Computed values

At the r2SCAN+rVV10 shifted to the HSE06 gap level, C7H5CdN3S2 (space group #14) shows a RI (λ = 589 nm, ⊥ ab plane) of 1.72, an index of refraction for b-polarized light (589 nm) of 1.82 and an a-axis refractive index at 589 nm of 2.15.
According to r2SCAN shifted to the HSE06 gap, Li2InGaO4 (space group P2/m) has a refractive index along a* (λ = 589 nm) of 1.86, an index of refraction for b-polarized light (589 nm) of 1.91 and a refractive index nc at 589 nm of 1.93.
According to r2SCAN shifted to the HSE06 gap, Cs2Ti(BO3)2 (space group R-3m) has an index of refraction at 589 nm for light polarized perpendicular to the c-axis of 1.89 and a refractive index nc at 589 nm of 1.77.
At the r2SCAN+rVV10 shifted to the HSE06 gap level, Rb3La2CeS6 (space group C2/m) shows a RI (λ = 589 nm, ⊥ ab plane) of 1.96, an a-axis refractive index at 589 nm of 2.06 and an index of refraction for b-polarized light (589 nm) of 2.06.